HSE06 on r²SCAN geometries gives hexagonal wurtzite-phase CdS, space group P6₃mc (No. 186), with I on 6.25% of the S sites (1.2×10^21 cm^-3) (neutral dopant repeated periodically, cell clamped at the dopant-free r2SCAN+rVV10 lattice, SO coupling ignored) (remark: this method missed its lab check) an electron optical mass parallel to c for the rigid-band host at equal carrier concentration of 0.460 m_0 and a free-carrier optical mass for light polarized perpendicular to c (rigid-band host, equal electron concentration) of 0.493 m_0. LAK on r²SCAN geometries gives GaAlAs2 (P-4m2) with Be on 6.25% of the Al sites (6.8×10²⁰ cm⁻³) (ordered alloy, periodic array of neutral dopants, at the undoped r2SCAN lattice, no spin-orbit coupling) (remark: the same calculation in HSE06 missed its lab check) a Drude optical mass parallel to c for the rigid valence bands of the undoped host with the same number of holes of 0.498 m_0 and a rigid-band in-plane (⊥ c) optical effective mass of the undoped host at the same hole density of 0.499 m_0. r²SCAN predicts that arsenic-doped P6₃mc ZnO with 1.39% substitution on the zinc sublattice (5.9×10²⁰ dopant atoms/cm³) (neutral dopant superlattice, lattice fixed at the undoped r2SCAN value, Cs site, without SOC) (remark: the same calculation in HSE06 missed its lab check; another form is close in energy, and other methods may prefer it) has an electron optical mass parallel to c for the rigid-band host at equal carrier concentration of 0.385 m_0 and a free-carrier optical mass for light polarized perpendicular to c (rigid-band host, equal electron concentration) of 0.401 m_0. TASK on r²SCAN geometries gives heavily doped InGaZnO4 (R3m) in which 3.1×10²¹ titanium atoms per cm³ replace 25% of the zinc atoms (Ga/Zn layer-ordered crystal, periodic neutral dopants on Cs sites, pristine r2SCAN cell, no SOC) (remark: the same calculation in HSE06 missed its lab check; another form is close in energy, and other methods may prefer it; dopant states pin the Fermi level, so the carrier count is an estimate) an electron optical mass parallel to c for the rigid-band host at equal carrier concentration of 1.08 m_0 and a free-carrier optical mass for light polarized perpendicular to c (rigid-band host, equal electron concentration) of 0.528 m_0. r²SCAN predicts that AlN:O (P63mc, [O] = 1.3×10²¹ cm⁻³, 2.78% of N sites) (neutral dopants in a periodic supercell, undoped r2SCAN lattice parameters, without SOC) (remark: the same calculation in HSE06 missed its lab check) has an electron optical mass parallel to c for the rigid-band host at equal carrier concentration of 0.453 m_0 and a free-carrier optical mass for light polarized perpendicular to c (rigid-band host, equal electron concentration) of 0.523 m_0. HSE06 on r²SCAN geometries predicts that Zn2SnO4 (P4122) with 12.5% W substitution for Zn (3.1×10²¹ cm⁻³) (ordered array of neutral impurities, 6 nearest-neighbor O, pure host's r2SCAN lattice, local symmetry 2, spin-orbit coupling neglected) (remark: this method missed its lab check) has an electron optical mass parallel to c for the rigid-band host at equal carrier concentration of 0.556 m_0 and a free-carrier optical mass for light polarized perpendicular to c (rigid-band host, equal electron concentration) of 0.573 m_0. TASK on r²SCAN geometries gives R3m InGaZnO4 with Ge substituted for 4% of the Ga atoms (4.9×10²⁰ cm⁻³) (layered Ga/Zn ordering, periodically repeated neutral impurities, r2SCAN lattice of the pure host crystal, spin-orbit coupling not included) (remark: the same calculation in HSE06 missed its lab check) an electron optical mass parallel to c for the rigid-band host at equal carrier concentration of 0.376 m_0 and a free-carrier optical mass for light polarized perpendicular to c (rigid-band host, equal electron concentration) of 0.366 m_0. LAK on r²SCAN geometries gives Zn2SnO4 (P4122) with 6.25% W substitution for Zn (1.5×10²¹ cm⁻³) (ordered array of neutral impurities, 6 nearest-neighbor O, pure host's r2SCAN lattice, local symmetry 2, spin-orbit coupling neglected) (remark: the same calculation in HSE06 missed its lab check) an electron optical mass parallel to c for the rigid-band host at equal carrier concentration of 0.460 m_0 and a free-carrier optical mass for light polarized perpendicular to c (rigid-band host, equal electron concentration) of 0.470 m_0. LAK on r²SCAN geometries predicts that heavily doped InGaZnO4 (R3m) in which 1.4×10²¹ cerium atoms per cm³ replace 11.1% of the zinc atoms (layered Ga/Zn ordering, periodically repeated neutral impurities, r2SCAN lattice of the pure host crystal, spin-orbit coupling not included) (remark: the same calculation in HSE06 missed its lab check) has an electron optical mass parallel to c for the rigid-band host at equal carrier concentration of 0.518 m_0 and a free-carrier optical mass for light polarized perpendicular to c (rigid-band host, equal electron concentration) of 0.444 m_0.